Simulation summary

[LC-ωPBE-D3(BJ)/SMD//B3LYP-D4 with no outer waters and a literature proton hydration energy] single-electron reduction of neutral [Cu(C7H4O3)(H2O)4] to [Cu(C7H5O3)(OH)]⁻ with dissociation of 3 H2O (aq), ligand, in any protonation state: salicylate (remark: the same calculation in ωB97M-V/SMD missed its lab check; the method's mean absolute error on like measurements is 0.44 V): standard electrode potential vs SHE = 0.42 V
[LC-ωPBE-D3(BJ)/SMD//B3LYP-D4 with no outer waters and a literature proton hydration energy] [WOCl(OH)3(H2O)]⁻ + e⁻ ⇌ [WCl(OH)5]²⁻ (aq) (remark: the same calculation in ωB97M-V/SMD missed its lab check; the method's mean absolute error on like measurements is 0.44 V): standard electrode potential vs SHE = -1.48 V